| compound | space group | system | functional | remark | result |
|---|---|---|---|---|---|
| VNi | P4/mmm, #123 | - | r2SCAN | - | density of states within about 0.2 eV of the Fermi level 0.848 states/eV per atom; mean Fermi velocity 3.845 10⁵ m/s |
| CoPt5Ni4(110) | P4/mmm, #123 | 3.8 Å thick | r2SCAN | - | density of states within about 0.2 eV of the Fermi level 0.998 states/eV per atom; spin polarisation near the Fermi level -67.16 %; largest spin moment on one atom 2.333 μB |
| PdAl4Si(110) | I4_1/amd, #141 | 4.2 Å thick | r2SCAN+SOC | - | density of states within about 0.2 eV of the Fermi level 0.392 states/eV per atom |
| TiIrAu | C2/m, #12 | - | r2SCAN | - | density of states within about 0.2 eV of the Fermi level 0.561 states/eV per atom |
| Ca4Mg(001) | P-42_1c, #114 | 11.5 Å thick | PBEsol | - | density of states within about 0.2 eV of the Fermi level 1.307 states/eV per atom |
| Zr4VN4(110) | I4/m, #87 | 9.8 Å thick | r2SCAN | - | density of states within about 0.2 eV of the Fermi level 0.404 states/eV per atom |
| Pt3Ni5(110) | P4/mmm, #123 | 7.5 Å thick | PBEsol | - | density of states within about 0.2 eV of the Fermi level 1.719 states/eV per atom; spin polarisation near the Fermi level -56.92 %; largest spin moment on one atom 0.745 μB |
| Zr2PdAl3 | P63/mmc | (10-10) surface, 4.6 Å film | r2SCAN | - | density of states within about 0.2 eV of the Fermi level 0.963 states/eV per atom |
| CoAuAgSn2 | P3m1 | (11-20) surface, 6.5 Å film | HSE06 | - | density of states within about 0.2 eV of the Fermi level 0.350 states/eV per atom; spin polarisation near the Fermi level -7.57 %; largest spin moment on one atom 1.970 μB |
| MgRuGa | - | film, in (100) orientation,, slab thickness of about 10 Å, indexed in the ordered cell, Ga atoms nearest the surface replaced with Zn | HISS | - | density of states within about 0.2 eV of the Fermi level 0.339 states/eV per atom |
| WAgCu(100) | I4mm, #107 | 10.9 Å thick | HSE06 | - | density of states within about 0.2 eV of the Fermi level 0.448 states/eV per atom |
| MgTi2Mo(110) | P4/mmm, #123 | 9.1 Å thick | r2SCAN | - | density of states within about 0.2 eV of the Fermi level 1.186 states/eV per atom |
| SrPt2Ge | P63/mmc | (11-20) surface, 10.8 Å film | r2SCAN | doubtful | density of states within about 0.2 eV of the Fermi level 0.381 states/eV per atom |
| rutile IrO2(101) | - | 5.2 Å thick | HSE06 | - | density of states within about 0.2 eV of the Fermi level 0.315 states/eV per atom |
| W5Mo4 | - | film, in (100) orientation,, ~9 Å thick, outermost W replaced by Ru | PBEsol | - | density of states within about 0.2 eV of the Fermi level 0.795 states/eV per atom |
| BaIrAs2(001) | Cmcm, #63 | 9.0 Å thick | HSE06 | - | density of states within about 0.2 eV of the Fermi level 0.443 states/eV per atom |
| Nb2In5 | P4/mbm | (100) surface, 10.0 Å film | r2SCAN+D3(BJ) | - | density of states within about 0.2 eV of the Fermi level 0.794 states/eV per atom |
| RhNiP(100) | P4/nmm, #129 | 6.9 Å thick | BEEF-vdW | - | density of states within about 0.2 eV of the Fermi level 0.519 states/eV per atom |
| Co2Ni2Cu | P-3m1 | - | PBEsol | - | density of states within about 0.2 eV of the Fermi level 0.891 states/eV per atom; spin polarisation near the Fermi level -60.36 %; shear modulus (Hill average) 100.9 GPa; Young's modulus (Hill average) 262.7 GPa; elastic constant C11 384.9 GPa; elastic constant C12 158.5 GPa |
| hcp Ba | P63/mmc | (10-10) surface, 11.3 Å film | HSE06 | - | density of states within about 0.2 eV of the Fermi level 1.270 states/eV per atom |
| SrMgAu5 | I-4m2, #119 | - | HSE12 | - | density of states within about 0.2 eV of the Fermi level 0.293 states/eV per atom |
| LaHfGe3 | P6_3/mmc, #194 | - | r2SCAN+SOC | - | density of states within about 0.2 eV of the Fermi level 0.221 states/eV per atom |
| Ta4Nb5(10-10) | P-3m1, #164 | 16.1 Å thick | r2SCAN+SOC | - | density of states within about 0.2 eV of the Fermi level 1.331 states/eV per atom |
| SrAuP(100) | Immm, #71 | 6.4 Å thick | PBEsol | - | density of states within about 0.2 eV of the Fermi level 0.326 states/eV per atom |